Simulation summary

| formula | space group | theory | result |
|---|---|---|---|
| Fe₃NiSi | P2₁3 | r2SCAN, from the Fermi surface | mean plasma energy ħω_p 2.76 eV |
| C49 titanium disilicide(150) surface | Cmcm | r2SCAN meta-GGA | γ_surf 1.8 J/m^2 |
| CuInSiS4 | I-4 | DD-r2SCANH with spin-orbit coupling | theoretical bandgap 3.0 eV |
| Ba₂MgO₃ | C2/c | r2SCAN+U ΔSCF, scaled to measurement | E_abs(Ce³⁺, lowest 4f→5d) 3.04 eV; emission energy E_em of the 5d → 4f transition of Ce³⁺ 2.35 eV |